Computed values

AuIn (R-3m, No. 166); PBEsol; a 3.622 Å; cell length c 11.39 Å; ρ 12.01 g/cm^3; nearest-neighbor distance averaged over all atoms 2.824 Å
Ba2Mn2Sb2O (P63/mmc, No. 194); HSE06; magnetic moment per atom 1.43 Bohr magnetons per atom
RuCuAl4 (I422), -0.5% uniaxial strain along [110]; PBE; density of states within about 0.2 eV of the Fermi energy 0.512 states/eV per atom; E(ε) − E(0) 0.169 meV per atom; stress along the uniaxial loading direction (positive for tension) -0.691 GPa
Pt8GeSi3 (Pm); PW91; density of states within about 0.4 eV of the Fermi energy 0.167 states/eV per atom
ordered Hf0.5Zr0.5SiO4 (Pmm2, No. 25); PET-OMat-S (machine-learned potential); cell volume per atom 12.1 Å³ per atom
NiCu (I41/amd, No. 141), biaxial ε_∥ = +2.25%, (001) plane; r²SCAN; D(E_F) 0.992 states/eV per atom; Fermi-surface average of v_F 1.943 10⁵ m/s
ordered Pd2Ge0.5Si0.5 (C2/m, No. 12), biaxial ε_∥ = -2.4%, (001) plane; PBEsol; distance from palladium to the furthest atom in its first coordination sphere 3.125 Å; ε_⊥ (normal to the (001) plane) 3.200 %
HfZrNbN3 (P-3m1, No. 164); PBE; ΔE_f -1.48 eV atom⁻¹
ZrHf2S4Se2 (P3m1); PBE+D3(BJ); m_h* (harmonic average over directions) 0.305 m_e
BiMnO3 (R3m, No. 160), biaxial ε_∥ = -3%, (11-20) plane; PET-OMat-S (machine-learned potential); E(ε) − E(0) 12.90 meV per atom; mean in-plane normal stress in the tension-positive convention -5.320 GPa
cubic Cs3AlF6 (Fm-3m), +1% uniaxial strain along [110]; PBE0@PBE; calculated electronic band gap 9.57 eV
ordered W0.5Mo0.5S0.5Te1.5 (P3m1, No. 156), biaxial ε_∥ = +1%, (0001) plane; rev-vdW-DF2; lowest zone-center optical phonon frequency (negative if imaginary) 25.46 cm-1
YCd3 (Fm-3m, No. 225), under an applied pressure of 4 GPa; r²SCAN; density of states within about 0.2 eV of the Fermi energy 0.287 states/eV per atom; Fermi-surface average of v_F 9.238 10⁵ m/s
BaCd2S3 (Cmmm, No. 65), under an applied pressure of 1 GPa; PBEsol; a 5.182 Å; b-axis length 15.09 Å; cell length c 4.059 Å; ρ 4.798 g/cm^3; nearest-neighbor distance averaged over all atoms 2.625 Å; shortest Ba–neighbor distance in the first coordination shell 3.229 Å
HfZrN (Cmmm, No. 65), biaxial ε_∥ = -2.4%, (100) plane; r2SCAN+rVV10 (remark: doubtful: it includes the strain energy of another functional's geometry); E(ε) − E(0) 40.04 meV per atom
CsPt2Se3 (R-3m, No. 166), biaxial ε_∥ = -0.5%, (0001) plane; HSE06@PBE; calculated electronic band gap 1.76 eV